Computed values

Within PBEsol, sylvanite AuAgTe4 (-4.5% biaxial strain parallel to (100)) (remark: doubtful) is found to have a strain-induced change in total energy of 18.57 meV per atom.

SrCaTi2O6 (space group I-42m) (+1.6% biaxial strain in the (001) plane, other dimensions held) was studied in MACE-MPA-0 (machine-learned potential), where its strain-induced change in total energy equals 6.925 meV per atom and its ⟨σ∥⟩ (tension positive) equals 5.629 GPa.

GdAgS2 (space group R3m) (-3.6% biaxial strain in the (0001) plane) was studied in MACE-MPA-0 (machine-learned potential), where its strain-induced change in total energy equals 20.02 meV per atom and its ⟨σ∥⟩ (tension positive) equals -3.506 GPa.

Within SevenNet-0 (machine-learned potential), Sc4IrCuAl2 (space group R-3m) (-1% biaxial strain in the (0001) plane) is found to have a strain-induced change in total energy of 1.482 meV per atom and a ⟨σ∥⟩ (tension positive) of -1.298 GPa.